DFT results

DFT-LDA predicts that MgPbO₂ (space group P4mm) has a reciprocal of the direction-averaged inverse hole effective mass of 1.302 m_0.
r²SCAN predicts that WMoS2Se2 (space group P-6m2) has a reciprocal of the direction-averaged inverse hole effective mass of 0.714 m_0.
rev-vdW-DF2 predicts that InAlBN3 (space group Cmcm) has a CBM effective mass of 0.31 m_0.
MACE-MPA-0 (machine-learned potential) predicts that CdZrNi₂In (space group Cmmm) (+0.5% strain applied along the [001] axis) (remark: doubtful: it relaxed to a cell whose proportions differ from the given one's by over 8%) has an energy relative to the unstrained structure of 0.068 meV atom⁻¹ and an axial stress under uniaxial loading (tensile positive) of 0.201 GPa.
DFT-LDA gives Sn₅S₄Se (space group Immm) a formation energy of -0.46 eV per atom.
PET-OMat-S (machine-learned potential) gives InCrO₃ (space group R3c) a minimum optical phonon frequency ω_min at the Γ point (imaginary modes negative) of 141.3 1/cm.
MACE-MPA-0 (machine-learned potential) gives MgNiO₂ (space group R-3m) a V/N of 9.7 Å³/atom.
r2SCAN+rVV10 predicts that HfSSe (space group P21/m) (-1.6% uniaxial strain along [001]) has an energy relative to the unstrained structure of 2.591 meV atom⁻¹ and an axial stress under uniaxial loading (tensile positive) of -2.112 GPa.
PBE+D3(BJ) predicts that In₅Sb₄As (space group R3m) (with the lattice vectors of Ga₅Sb₄As) (remark: doubtful) has a density of electronic states g(E) within roughly 0.2 eV on either side of the Fermi level of 0.024 states/eV per atom.
GGA-PBEsol gives In₂Ga₄ScAlSe₁₂ (space group P1) a CBM effective mass of 0.18 m_0.
optB86b-vdW predicts that Pd2Ni2GeSi3 (space group Pm) (+3% biaxial strain in the (001) plane) has a calculated band-gap energy of 0.00 eV.
PET-MAD-S 1.6 (machine-learned potential) predicts that Pb2F2ClBr (space group P4mm) (+3% uniaxial strain along [100]) has an energy relative to the unstrained structure of 3.078 meV atom⁻¹ and an axial stress under uniaxial loading (tensile positive) of 1.492 GPa.
DFT-LDA gives tellurium (space group Pm-3m) ((001)-plane biaxial strain: -2.4%) (remark: doubtful) a N(EF) of 0.554 states/eV per atom.
GGA-PBEsol gives AlInGa2O6 (space group P-3m1) (-0.5% biaxial strain in the (0001) plane) (remark: doubtful) a reciprocal of the direction-averaged inverse hole effective mass of 1.605 m_0.
SCAN predicts that K₄ZnP₂ (space group R-3m) (+3% [0001]/[1-100] shear strain) has a CBM effective mass of 0.29 m_0.
WC predicts that Si₂COS (space group Cc) (under uniaxial strain of -2.4% in the [010] direction, other dimensions fixed) (remark: doubtful) has a CBM effective mass of 0.63 m_0.